DFT results

| crystal | space group | case | functional | remark | result |
|---|---|---|---|---|---|
| CaIrIn2 | Cmcm | - | DFT-HSE06 | - | density of states within about 0.2 eV of the Fermi level 0.371 states/eV per atom |
| FeIr2 | P-3m1 | - | DFT-HSE06 | - | density of states within about 0.2 eV of the Fermi level 0.640 states/eV per atom; spin polarisation near the Fermi level -7.96 %; largest spin moment on one atom 3.429 μB |
| rock-salt ZrN(001) | Fm-3m | slab thickness = 9.1 Å | r2SCAN+SOC | - | density of states within about 0.2 eV of the Fermi level 0.418 states/eV per atom |
| La2Pd6Al | - | (10-10)-oriented film, ~10 Å thick, indexed on the ordered crystal's axes, outermost La replaced by Lu | DFT (LDA) | - | density of states within about 0.2 eV of the Fermi level 0.381 states/eV per atom |
| Ti4Nb3Pt2 | P-3m1 | (0001) surface, 8.4 Å film | DFT (LDA) | - | density of states within about 0.2 eV of the Fermi level 1.890 states/eV per atom |
| RbMoTeO6 | P312 | (11-20) surface, 8.0 Å film | DFT-r2SCAN | - | density of states within about 0.2 eV of the Fermi level 0.214 states/eV per atom |
| Au3Ga2Al | - | (001) film, about 10 Å thick ({001} on the underlying tetragonal axes), with Ag for the outermost Au | HSE12 | - | density of states within about 0.2 eV of the Fermi level 0.156 states/eV per atom |
| PrCoGe | P4/nmm | - | DFT-PBEsol | - | density of states within about 0.2 eV of the Fermi level 2.408 states/eV per atom; largest spin moment on one atom 1.959 μB |
| KCuFCl2(100) | I4/mcm | slab thickness = 13.9 Å | DFT (LDA) | - | density of states within about 0.2 eV of the Fermi level 0.226 states/eV per atom |
| CaLaZnIn | - | (110) film, about 8 Å thick, with Ba for the outermost Ca | GAM | doubtful | density of states within about 0.2 eV of the Fermi level 0.833 states/eV per atom |
| Fe5Pt(11-20) | R-3m | slab thickness = 3.9 Å | DFT-r2SCAN | not the ground state | density of states within about 0.2 eV of the Fermi level 0.795 states/eV per atom; largest spin moment on one atom 3.258 μB |
| Nb2Pd(101) | I4/mcm | slab thickness = 9.9 Å | BEEF-vdW | - | density of states within about 0.2 eV of the Fermi level 1.242 states/eV per atom |
| TiCo(100) | Pnma | slab thickness = 5.2 Å | r2SCAN+rVV10 | - | density of states within about 0.2 eV of the Fermi level 0.689 states/eV per atom |
| Zr6PdSe2 | - | (10-10)-oriented film, ~13 Å thick, indexed on the ordered crystal's axes, outermost Zr replaced by Hf | DFT-r2SCAN | - | density of states within about 0.2 eV of the Fermi level 0.839 states/eV per atom |
| Ag13In2(100) | P-1 | slab thickness = 9.9 Å | DFT-HSE06 | - | density of states within about 0.2 eV of the Fermi level 0.239 states/eV per atom |
| RuB(100) | I41md | slab thickness = 8.5 Å | DFT-PBEsol | - | density of states within about 0.2 eV of the Fermi level 0.685 states/eV per atom |
| Ti4Mo(100) | I4/m | slab thickness = 3.6 Å | DFT-r2SCAN | - | density of states within about 0.2 eV of the Fermi level 1.932 states/eV per atom |
| Cs2PdAuO4(010) | Amm2 | slab thickness = 5.2 Å | BLYP | - | density of states within about 0.2 eV of the Fermi level 0.745 states/eV per atom |
| ScTe3 | Cmcm | free-standing 2D crystal, 1-layer | TASK | - | density of states within about 0.2 eV of the Fermi level 0.176 states/eV per atom |
| Sc5GeS4 | - | (110)-oriented film, around 12 Å thick, {210} surface in the parent cubic setting, substitutional Lu on the outermost Sc sites | DFT-PBEsol | - | density of states within about 0.2 eV of the Fermi level 0.467 states/eV per atom |
| In3Te | Pnma | (110) surface, 8.8 Å film | WC | doubtful | density of states within about 0.2 eV of the Fermi level 0.246 states/eV per atom |
| Co(10-10) | P6/mmm | slab thickness = 11.2 Å | DFT-HSE06 | doubtful: the cells may be in different spin or electronic states, so their differences needn't come from the stated change | density of states within about 0.2 eV of the Fermi level 0.214 states/eV per atom; spin polarisation near the Fermi level -2.45 % |
| Zr2VS4Te2 | Cm | free-standing 2D crystal, 2-layer-thick film | DFT-r2SCAN | - | density of states within about 0.2 eV of the Fermi level 0.340 states/eV per atom; spin polarisation near the Fermi level 65.01 %; largest spin moment on one atom 1.518 μB |
| HfZr3Nb(010) | P-1 | slab thickness = 21.0 Å | v2-sregTM | - | density of states within about 0.2 eV of the Fermi level 1.300 states/eV per atom |